formula  space group  system  theory  result
orthorhombic Au3In  Pmmn  (001) in-plane biaxial strain of +0.75%  SOGGA  near-Fermi-level density of states (DOS, window half-width ≈ 0.2 eV) 0.312 states/eV per atom; average in-plane stress (tensile positive) 1.068 GPa
tetragonal GdNi2P2  I4/mmm  uniaxially strained by +0.8% along [100]  EV93  near-Fermi-level density of states (DOS, window half-width ≈ 0.2 eV) 0.335 states/eV per atom; DOS spin polarization near E_F 0.20 %; maximum site-projected spin moment 6.742 μ_B